DFT results

Ti4Fe3Pd (P4/mmm)
functional: r2SCAN
density of states at the Fermi level: 0.65 per eV per atom